Simulation summary

formula; space group; case; theory; result
Ba2P2S6 (barium hexathiohypodiphosphate); P-1; no spin; r2SCAN+rVV10; "density ρ 3.50 g/cm3; cohesive energy 4.39 eV atom⁻¹"
MgBeSe2; Pna2_1; -; DFT-HSE06; calculated bandgap 4.12 eV